Calculated properties

LaAcNb2O8 (I-4) by DFT (r2SCAN) -> E_f -3.42 eV/atom
Cs3GeS3 (C2/m) by hybrid DFT (HSE06) -> calculated energy gap 3.10 eV
Cs3RbAu2Bi2 (Pm) by hybrid DFT (HSE06) -> calculated energy gap 1.39 eV
Mn3Al10 (P63/mmc) by DFT (r2SCAN) -> largest on-site spin moment (sphere-integrated) 2.35 Bohr magnetons, relative energy of the lowest-lying non-altermagnetic spin structure (lowest altermagnet taken as zero) -112 meV per magnetic atom
Sr4N2IBr (R-3m) by hybrid DFT (HSE06) -> calculated minimum direct band gap 2.88 eV, calculated band-gap energy (incl. SOC) 2.87 eV, calculated direct band gap with SOC 2.87 eV
ScHf3 (Pmmn) by DFT (r2SCAN) -> ε2^inter(3 eV) 19, ε2^inter(5 eV) 6.0
Hf4PdGa (I422) by DFT (r2SCAN) -> Hf 5d orbital occupancy per atom 3.0, barycentre of the filled part of the Hf 5d band referenced to the Fermi energy -1.63 eV, Pd 4d orbital occupancy per atom 9.1, barycentre of the filled part of the Pd 4d band referenced to the Fermi energy -4.32 eV, Ga 4s orbital occupancy per atom 1.1, barycentre of the filled part of the Ga 4s band referenced to the Fermi energy -7.02 eV
UTe2Br6 (P-1) by r²SCAN+rVV10 -> E_f -1.01 eV/atom
LaPdPtGa (P-6m2) by DFT (r2SCAN) (remark: metallic, and in good metals electrons carry most of the heat) -> B/G 3.01, P-wave velocity VP 3.81 km s⁻¹, transverse speed of sound 1.83 km s⁻¹, mean sound velocity vm 2.05 km s⁻¹, characteristic Debye temperature Θ 223 K, minimum lattice contribution to the thermal conductivity 0.55 W/(m K)
CrGeIrO6 (P4_2nm) by r²SCAN+U -> saturation magnetization 0.13 T
TaNi4Ir (F-43m) by DFT (r2SCAN) -> mean-field critical temperature 217 K, Curie-Weiss temperature θCW 212 K, magnon band width 579 meV
Hf4SbAsP2 (P-6m2) by DFT (r2SCAN) -> Hf 5d PDOS at EF (states/eV/Hf atom) 0.36, Sb 5s PDOS at EF (states/eV/Sb atom) 0.007, Sb 5p PDOS at EF (states/eV/Sb atom) 0.037, As 4s PDOS at EF (states/eV/As atom) 0.004, As 4p PDOS at EF (states/eV/As atom) 0.028, P 3p PDOS at EF (states/eV/P atom) 0.023